Calculated properties

With RPBE on rescaled rev-vdW-DF2 geometries, we obtain for one F atom in Ru(10$\bar{1}$0) (substitutional site, top surface layer) (F relaxes off the site) (remark: the same calculation in rev-vdW-DF2 missed its lab check on pure metals) a substitutional formation energy E$_{f}$ (μ_F from gaseous HF minus 1/2 H$_{2}$, μ_Ru from bulk solid Ru) of 0.57 eV and a ΔE$_{seg}$ (this site minus the equivalent site at 4.6 Å depth) of -4.07 eV.

With RPBE on rescaled rev-vdW-DF2 geometries, we obtain for Cl in place of one Al atom 5.3 Å below the Al-terminated Al3Ta(110) surface (remark: the same calculation in rev-vdW-DF2 missed its lab check on pure metals) a substitutional formation energy E$_{f}$ (μ_Cl from gaseous HCl minus 1/2 H$_{2}$, μ_Al from bulk solid Al) of 4.22 eV.